Simulation summary

[r2SCAN meta-GGA] β-Ta in P42/mnm: states at the Fermi level = 0.70 per eV per atom
[HSE06 hybrid DFT] orthorhombic Br2H2Si in Fdd2: calculated least direct gap = 5.89 eV, calculated band gap with spin-orbit coupling = 5.78 eV
[r²SCAN+rVV10] monoclinic S3Sn2Te in C2/m, Mössbauer hyperfine parameters of 119Sn: mean isomer shift against CaSnO3 or SnO2 = 1.28 mm/s
[r²SCAN+U] trigonal Br6InLiU in P-31c: sizes of spin moments (with spin-orbit coupling, U) = 1.86 μB, net spin moment (with spin-orbit coupling) = 1.90 μB per formula unit
[r2SCAN meta-GGA] Nb4Ga2CN in P-3m1: electrons per atom (filled shells, C 2p) = 3.1, band centre from the Fermi level (filled shells, C 2p) = -4.83 eV, electrons per atom (filled shells, N 2p) = 4.0, band centre from the Fermi level (filled shells, N 2p) = -5.99 eV
[r²SCAN shifted to the HSE06 gap+SOC] NaUO3Cl in P21/m: refractive index at long wavelengths = 1.88, electronic permittivity = 3.55, refractive index at 589 nm = 1.95, birefringence at long wavelengths = 0.117, birefringence at 589 nm = 0.145, Abbe number = 18
[r2SCAN meta-GGA] cubic Au2NNb3 in P4132 (remark: metallic, and in good metals electrons carry most of the heat): bulk over shear modulus = 2.37, longitudinal sound speed = 5.33 km/s, transverse sound speed = 2.77 km/s, mean sound speed = 3.10 km/s, Debye temperature = 374 K, minimum lattice thermal conductivity = 0.99 W/(m K)
[r2SCAN meta-GGA] monoclinic Ca5Cu4 in P21/c: nearest neighbours (Cu–Cu) = 2.39 Å, nearest neighbours (Ca–Cu) = 2.92 Å